Calculated properties

Formula & Symmetry & Functional & Volume [Å3/atom] \\
\hline
calcium diiodide & No. 164 & RPBE & 54.1 \\